crystal, symmetry, theory, result
ScTe₃, P2₁/m, r2SCAN+rVV10, principal component of the electric field gradient at the scandium site -1.38 ×10²¹ V/m²; EFG asymmetry parameter η at the Sc site 0.96; magnitude of CQ(Sc) 7.35 MHz; position of the highest-frequency peak in the scandium NQR spectrum 1.42 MHz
TlMnVSe₃, Cmcm, r2SCAN, principal component of the electric field gradient at the thallium site -6.96 ×10²¹ V/m²; EFG asymmetry parameter η at the Tl site 0.10; principal component of the electric field gradient at the manganese site -3.40 ×10²¹ V/m²; EFG asymmetry parameter η at the Mn site 0.76; magnitude of CQ(Mn) 27.1 MHz; position of the highest-frequency peak in the manganese NQR spectrum 7.47 MHz
ScTi₂Pd₈, C2/m, r2SCAN, absorptive part of the interband relative permittivity at 3 eV 21; absorptive part of the interband relative permittivity at 5 eV 7.4
Zr₂Ru₅GaSi₂, P4/mbm, r2SCAN, Fermi-level DOS projected onto Zr 4d orbitals (per eV per Zr atom) 0.31; Fermi-level DOS projected onto Ru 4d orbitals (per eV per Ru atom) 0.41; Fermi-level DOS projected onto Ga 4s orbitals (per eV per Ga atom) 0.012; Fermi-level DOS projected onto Ga 4p orbitals (per eV per Ga atom) 0.095; Fermi-level DOS projected onto Si 3p orbitals (per eV per Si atom) 0.10
LaRh4Sn, F-43m, r2SCAN, density of states at the Fermi energy 0.85 per eV per atom
Ta4NbS8, P63/mmc, r2SCAN, mean Bader atomic volume of tantalum 13.2 Å3; mean Bader atomic volume of niobium 14.2 Å3; mean Bader atomic volume of sulfur 22.0 Å3
Ca₄IrSn, C2/c, r2SCAN, volume 29.7 Å^3/atom
AuTaS₂, P6̄m2, r2SCAN, free-carrier plasma frequency 1.38 eV; RMS Fermi velocity 3.87 ×10⁵ m/s; bulk resistivity × electron mean free path 104 ×10⁻¹⁶ Ω m²; lowest Drude plasma frequency 1.34 eV; maximum plasma energy ħω_p 1.45 eV; product of resistivity and electron mean free path along the most favourable axis 103 ×10⁻¹⁶ Ω m²